First-principles data

interstitial H near the interface of Al2O3 on In-terminated InAs(001) (7.1 Å into the InAs from interface 1, the upper cation-terminated (001) face of InAs against Al2O3, bonded to 1 As at charge +1, bonded to 1 In at charge -1) was studied in HISS (remark: one site in one model; shallow levels aren't counted), where its charge state stable throughout the band gap of InAs equals 1 e.